First-principles data

AlBN2 [P-4m2], -1% biaxial strain in the (001) plane by DFT-HSE06 → computed lowest direct bandgap 4.546 eV